First-principles data

compound; system; functional; remark; shortest bond length In-O [Å]; longest bond length In-O [Å]; bond length In-O (to the adsorbate) [Å]
In2O3(111) (bixbyite, clean surface); "surface In atom (bonded to 5 O, and to O of the adsorbate; 1.1 Å below the adsorbate-free surface's top heavy atom) beside intact adsorbed MoO2Cl2, surface coverage 0.56 nm⁻²"; r²SCAN+rVV10; at best metastable, as a reacted form is lower; 2.10; 2.25; 2.31